DFT results

compound & system & theory & remark & result \\
\hline
amorphous Ta2O5 between TiN(001) electrodes with 5.2 more O per nm² & O atom (bonded to 1 Al at 1.79 Å and 1 Ta at 1.87 Å with an angle of 144°; bonded to the added Al; 2.0 Å into the amorphous Ta2O5 from the electrode's outer plane) at Al on Ti's site (0.3 Å outside the electrode's outer plane) in a stack & r2SCAN ΔSCF & atoms' shifts narrowly missed their lab check; one small model of the interface; the shift's zero is unsure by a few tenths of an eV & O 1s CLS vs. the mean BE 3–5.5 Å from the metal in defect-free a-Ta2O5 -0.58 eV \\
a-InGaO (In:Ga = 2:1) & O atom (of a hydroxyl; neighbours Ga at 1.90 Å (which has 5 O), In at 2.08 Å (5 O); H at 0.987 Å; 0.99 Å from the defect) at interstitial H (charge +1; as a hydroxyl; nearest metals Ga at 2.5 Å, In at 2.7 Å, In at 2.8 Å, Ga at 3.1 Å and In at 3.1 Å) & r2SCAN ΔSCF & a learned potential made the glass; includes a lasting rearrangement of the glass; without the cell's charged background, about 0.2 eV higher per unit of positive charge & O 1s core-level shift (CLS) from the mean O binding energy in the pristine film 1.82 eV \\
nitrided SiO2 film on the Si(001) substrate & added O atom (bonded to 1 H at 0.96 Å and 1 Si at 1.64 Å with an angle of 125°; 0.2 Å into the amorphous SiO2 from the interface) at a Si dangling bond (backed by three Si) with added OH (charge 0; 0.1 Å into the Si from the interface) in a stack & HSE06 ΔSCF & atoms' shifts narrowly missed their lab check; one small model of the interface & O 1s binding energy shift relative to the average inside the defect-free amorphous SiO2 -1.09 eV \\
hydroxylated hexagonal La2O3(0001) with a surface OH concentration of 10.0 × 10¹⁴ cm⁻² & surface O atom (bonded to H and 2 La; accepting an H bond from O; level with the adsorbate-free surface's top heavy atom) beside the adsorbed product of the step O-H* + O-AlEt2* → (O)2AlEt* + C2H6 (earlier: AlEt3 monomer binds at O-H and loses Et as C2H6), 0.83 nm⁻² coverage & PBEsol ΔSCF on r2SCAN+rVV10 geometries & its lab check passed, but had no case like this; one of several forms of this termination; the surface is metastable, as it has a lower form; the substrate's O line converged slowly; the product may have lower forms; a little less sure, as it converged slowly & XPS chemical shift of O 1s from the substrate component 1.98 eV \\
amorphous SiO2 on an amorphous InGaZnO4 substrate & O atom (bonded to 1 H at 0.97 Å, 1 Si at 1.67 Å and 1 Zn at 2.05 Å; bonded to the added H; at the interface) at interstitial H (charge +1; 0.6 Å into the amorphous SiO2 from the interface) in a stack & r2SCAN ΔSCF on HSE06 geometries & atoms' shifts narrowly missed their lab check; one small model of the interface & ΔE_B(O 1s) relative to the same atom in the defect-free system 3.60 eV \\
a-GaZnO (Ga:Zn = 5:1) & O atom (of a hydroxyl; neighbours Ga at 1.86 Å (which has 4 O), Ga at 1.89 Å (4 O); H at 1.001 Å; 1.0 Å from the defect) at an O vacancy holding two H (charge +2; as one H on metal and a hydroxyl; the missing O was bonded to 3 Ga; nearest metals Ga at 1.6 Å, Ga at 2.6 Å, Ga at 3.0 Å, Ga at 3.3 Å and Ga at 3.3 Å) & r2SCAN ΔSCF & a learned potential made the glass; without the cell's charged background, about 0.2 eV higher per unit of positive charge & O 1s core-level shift (CLS) from the mean O binding energy in the pristine film 1.65 eV \\
β-Si3N4(0001) (6.0 NH2/nm², 6.0 NH/nm²) & O atom (in C9H21O3Ti; bonded to C and Ti; one of 3 alike) of the adsorbed product of the step N-H* + Ti(OiPr)4 → N-Ti(OiPr)3* + iPrOH, 0.67 nm⁻² coverage & r2SCAN ΔSCF on r2SCAN+rVV10 geometries & not checked against measurements; the product may have lower forms & O 1s binding energy shift referenced to the O bonded to C and Ti in gas-phase TTIP -0.90 eV; initial-state part of the O 1s shift (relative to O bonded to C and Ti in gaseous Ti(OiPr)4) -0.09 eV \\
a-InZnO (In:Zn = 1:1) & O atom (of a hydroxyl; neighbours Zn at 2.04 Å (which has 4 O), Zn at 2.12 Å (4 O), In at 2.36 Å (5 O); H at 0.974 Å; 0.97 Å from the defect) at interstitial H (charge -1; as a hydroxyl; nearest metals Zn at 2.3 Å, Zn at 2.5 Å, In at 2.8 Å, Zn at 3.3 Å and In at 3.3 Å) & r2SCAN ΔSCF & a learned potential made the glass; it may ionize in a larger cell; metals trap two of the electrons, and in HSE06 such forms are almost never as stable as charge +1; without the cell's charged background, about 0.2 eV higher per unit of positive charge & O 1s core-level shift (CLS) from the mean O binding energy in the pristine film 1.50 eV \\